Computed values

revTPSS gives InGaAlP3 (P3m1) a ΔEf of -0.3 eV/atom.

MACE-MPA-0 (machine-learned potential) predicts that Ti2Si3C5 (R3m) has a ΔEf of -0.2 eV/atom.

LDA gives the La-Ag-Zn-Al compound La2Ag4ZnAl (R-3m) a ΔEf of -0.2 eV/atom.

SevenNet-l3i5 (machine-learned potential) gives the Ir-Pt-Ag-Al compound IrPtAgAl (P4mm) a ΔEf of -0.3 eV/atom.

TPSS predicts that the scandium indium nitride Sc4InN5 (R-3m) (remark: doubtful: it includes the strain energy of another functional's geometry) has a ΔEf of -1.6 eV/atom.

PET-MAD-S 1.6 (machine-learned potential) predicts that the lithium bismuth selenide LiBiSe2 (P4mm) has a ΔEf of -0.8 eV/atom.

PW91 gives TlGaOSe (Pmm2) (remark: doubtful: it includes the strain energy of another functional's geometry) a ΔEf of -0.9 eV/atom.

PBEsol predicts that the calcium manganese vanadium oxide Ca2MnVO6 (P4/mmm) (remark: doubtful: it includes the strain energy of another functional's geometry) has a ΔEf of -2.6 eV/atom.